r2SCAN predicts that rutile O2Ta in P4_2/mnm, no. 136 has an elongation of the Wulff polyhedron of 1, an ECS flatness of 1.13, an average surface energy γ_avg of the Wulff particle of 1.302 J m-2, a nanoparticle formation energy (size 5 nm) of -2.689 eV atom⁻¹ and a Wadell sphericity of the Wulff polyhedron of 0.97. r2SCAN+rVV10 predicts that AuCu3-type Sn3Th in Pm-3m, no. 221 has an elongation of the Wulff polyhedron of 1, an ECS flatness of 1, an average surface energy γ_avg of the Wulff particle of 0.832 J m-2, a nanoparticle formation energy (size 5 nm) of -0.295 eV atom⁻¹ and a Wadell sphericity of the Wulff polyhedron of 0.92. r2SCAN gives NaCa3RuO6 in R-3c an elongation of the Wulff polyhedron of 1.158, an ECS flatness of 1, a proportion of the equilibrium particle surface occupied by the dominant facet type of 49 %, an average surface energy γ_avg of the Wulff particle of 1.13 J m-2, a nanoparticle formation energy (size 5 nm) of -2.350 eV atom⁻¹ and a Wadell sphericity of the Wulff polyhedron of 0.93. r2SCAN predicts that Zr2Ag in I4/mmm has an elongation of the Wulff polyhedron of 1, an ECS flatness of 1.24, a proportion of the equilibrium particle surface occupied by the dominant facet type of 39.5 %, an average surface energy γ_avg of the Wulff particle of 1.66 J m-2, a nanoparticle formation energy (size 5 nm) of 0.180 eV atom⁻¹ and a Wadell sphericity of the Wulff polyhedron of 0.95. r2SCAN gives tetragonal N5Ti4 in I4/m, no. 87 an elongation of the Wulff polyhedron of 1.02, an ECS flatness of 1, a proportion of the equilibrium particle surface occupied by the dominant facet type of 52 %, an average surface energy γ_avg of the Wulff particle of 1.33 J m-2, a nanoparticle formation energy (size 5 nm) of -1.606 eV atom⁻¹ and a Wadell sphericity of the Wulff polyhedron of 0.85. r2SCAN+rVV10 gives tetragonal Ga3GeNiY in I4mm, no. 107 an elongation of the Wulff polyhedron of 1, an ECS flatness of 1.06, a proportion of the equilibrium particle surface occupied by the dominant facet type of 28 %, an average surface energy γ_avg of the Wulff particle of 1.23 J m-2, a nanoparticle formation energy (size 5 nm) of -0.383 eV atom⁻¹ and a Wadell sphericity of the Wulff polyhedron of 0.95. r2SCAN+rVV10 predicts that monoclinic In2Mg3Sr in C2/m, no. 12 has an elongation of the Wulff polyhedron of 1.08, an ECS flatness of 1.05, a proportion of the equilibrium particle surface occupied by the dominant facet type of 18 %, an average surface energy γ_avg of the Wulff particle of 0.791 J m-2, a nanoparticle formation energy (size 5 nm) of -0.125 eV atom⁻¹ and a Wadell sphericity of the Wulff polyhedron of 0.96. r2SCAN predicts that tetragonal B2GeMg2Rh5 in P4/mbm, no. 127 has an elongation of the Wulff polyhedron of 1.07, an ECS flatness of 1, a proportion of the equilibrium particle surface occupied by the dominant facet type of 31 %, an average surface energy γ_avg of the Wulff particle of 1.939 J m-2, a nanoparticle formation energy (size 5 nm) of -0.488 eV atom⁻¹ and a Wadell sphericity of the Wulff polyhedron of 0.95. r2SCAN gives orthorhombic Al6Fe6Sc in Immm, no. 71 an elongation of the Wulff polyhedron of 1, an ECS flatness of 1.01, a proportion of the equilibrium particle surface occupied by the dominant facet type of 17 %, an average surface energy γ_avg of the Wulff particle of 2.11 J m-2, a nanoparticle formation energy (size 5 nm) of -0.114 eV atom⁻¹ and a Wadell sphericity of the Wulff polyhedron of 0.96. r2SCAN gives tetragonal H4Na2Ni in I4/mmm, no. 139 an elongation of the Wulff polyhedron of 1, an ECS flatness of 2.41, a proportion of the equilibrium particle surface occupied by the dominant facet type of 53 %, an average surface energy γ_avg of the Wulff particle of 0.35 J m-2 and a nanoparticle formation energy (size 5 nm) of -0.215 eV atom⁻¹. r2SCAN+rVV10 gives Nd5ErS8 in I-4 an elongation of the Wulff polyhedron of 1, an ECS flatness of 1.045, an average surface energy γ_avg of the Wulff particle of 0.89 J m-2, a nanoparticle formation energy (size 5 nm) of -2.202 eV atom⁻¹ and a Wadell sphericity of the Wulff polyhedron of 0.97. r2SCAN gives chalcopyrite CuAlSe2 in I-42d an elongation of the Wulff polyhedron of 1.28, an ECS flatness of 1, a proportion of the equilibrium particle surface occupied by the dominant facet type of 46 %, an average surface energy γ_avg of the Wulff particle of 0.49 J m-2, a nanoparticle formation energy (size 5 nm) of -0.667 eV atom⁻¹ and a Wadell sphericity of the Wulff polyhedron of 0.92.